Computed values

Crystal; Symmetry; System; Method; Remark; Surface energy [J/m²]
B4TbZr(10-13); P6/mmm, no. 191; -; r2SCAN; -; 2.60
BaIn4Se7(001); Pc, no. 7; -; r2SCAN+rVV10; perhaps lowered by a distortion; 0.52
Sc4SbS3; P63/mmc; (10-13) surface; r2SCAN; -; 0.93
AgF5Na4(105); Immm, no. 71; -; r2SCAN; -; 0.34
Ni2Si; I4/mmm; (101) surface, no spin; r2SCAN; -; 1.58
Al2Ni6Y3(110); Im-3m, no. 229; non-spin-polarized; r2SCAN; -; 1.53
BiO6RhSr2(31-1); C2/m, no. 12; -; r2SCAN; -; 0.97
Ga2O6Ti7(30-1); C2/m, no. 12; -; r2SCAN; -; 1.31